DFT results

PET-OMAD-S (machine-learned potential) run on Sr2PdAg [P4/mmm] finished: shear modulus (Hill average) = 19.27 GPa, Young's modulus (Hill average) = 49.64 GPa, elastic constant C11 = 65.46 GPa, elastic constant C12 = 26.43 GPa, elastic constant C13 = 26.02 GPa, elastic constant C33 = 63.62 GPa